Computed values

rhombohedral CuAgCo₂ in No. 166, ↑↓↑↓ spin order by GGA-PBEsol -> density of states within about 0.4 eV of the Fermi level 1.563 states/eV per atom, largest spin moment on one atom 1.202 μB